* B-Nb2O5 (C2/c), Re on Nb's site: r2SCAN (remark: this charge state isn't settled) net atomic charge of Re from Bader analysis, defect charge state +2 3.14 e, net atomic charge of Re from Bader analysis, defect charge state +1 2.92 e, net atomic charge of Re from Bader analysis, defect charge state 0 2.70 e, net atomic charge of Re from Bader analysis, defect charge state -1 2.47 e, net atomic charge of Re from Bader analysis, defect charge state -3 2.16 e
* LiNbO3-type lithium tantalate, Re(Ta): r2SCAN net atomic charge of Re from Bader analysis, defect charge state +2 3.15 e, net atomic charge of Re from Bader analysis, defect charge state +1 2.91 e, net atomic charge of Re from Bader analysis, defect charge state 0 2.63 e, net atomic charge of Re from Bader analysis, defect charge state -1 2.34 e, net atomic charge of Re from Bader analysis, defect charge state -2 2.13 e, net atomic charge of Re from Bader analysis, defect charge state -4 1.83 e